First-principles data

r2SCAN meta-GGA predicts that Sr2NiCuGe4 (Amm2) has a N_4d(EF) of Sr in states/(eV·Sr atom) of 0.31, a N_3d(EF) of Ni in states/(eV·Ni atom) of 0.53, a N_3d(EF) of Cu in states/(eV·Cu atom) of 0.17, a N_4s(EF) of Ge in states/(eV·Ge atom) of 0.045 and a N_4p(EF) of Ge in states/(eV·Ge atom) of 0.37.